HSE06+SOC run on K2HgO2 (space group I4/mmm), holes finished: absolute Seebeck coefficient S(T = 900 K) at doping level N = 1e+18 cm⁻³ = 839 μV/K, absolute Seebeck coefficient S(T = 900 K) at doping level N = 1e+19 cm⁻³ = 640 μV/K, absolute Seebeck coefficient S(T = 900 K) at doping level N = 1e+20 cm⁻³ = 442 μV/K, absolute Seebeck coefficient S(T = 900 K) at doping level N = 1e+21 cm⁻³ = 248 μV/K
r2SCAN+SOC run on Al2BaTe2Se2 (space group Cccm), positive charge carriers (holes) finished: absolute Seebeck coefficient S(T = 900 K) at doping level N = 1e+18 cm⁻³ = 660 μV/K, absolute Seebeck coefficient S(T = 900 K) at doping level N = 1e+19 cm⁻³ = 462 μV/K, absolute Seebeck coefficient S(T = 900 K) at doping level N = 1e+20 cm⁻³ = 267 μV/K, absolute Seebeck coefficient S(T = 900 K) at doping level N = 1e+21 cm⁻³ = 96 μV/K